Computed values

| crystal | system | method | remark | isotropic ⁶⁹Ga hyperfine coupling a [MHz] | axial ⁶⁹Ga hyperfine coupling b (A∥ = a + 2b) [MHz] |
|---|---|---|---|---|---|
| gallium mononitride | aluminum–manganese defect pair (Al_{Ga}–Mn_{Ga}), charge -1, spin 5/2, about C1 symmetry, nucleus: Ga with 4 N at 1.91 to 1.96 Å, 3.18 Å from the atom with the most spin | PBEsol on HSE06 geometries | the isotropic part lacks core polarization | 11.2 | 0.65 |